| formula | symmetry | functional | remark | result |
|---|---|---|---|---|
| Y2MnZnC | P4/mmm | HSEsol | - | mean density of states in a window of roughly ±0.4 eV centred on EF 0.403 states/eV per atom; spin polarization ratio near the Fermi energy 35.23 %; largest local magnetic moment (spin contribution) 3.640 μB |
| AgCaIS | R3̄m | PET-OMat-S+D3(BJ) (machine-learned potential) | without LO-TO splitting | highest optical phonon frequency at Γ 282 cm⁻¹ |
| AgCuZr | P6̄m2 | r²SCAN | - | mean density of states in a window of roughly ±0.2 eV centred on EF 0.648 states/eV per atom; average band velocity magnitude at EF 4.681 10⁵ m/s; orientationally averaged unscreened plasma frequency 4.949 eV; unscreened plasma energy in the basal plane 4.585 eV; Drude plasma energy ħω_p along the c axis 5.606 eV; (ρλ)_avg over directions 10.72 10⁻¹⁶ Ω m² |
| Ge₂MoSi₂Ta | C2/m | PBEsol+DMFT | - | maximum dynamically screened moment of a d shell in the paramagnetic state 0.037 μB; instantaneous d-shell moment (maximum over sites) 1.722 μB; ratio of the quasiparticle effective mass to the band mass 1.041 |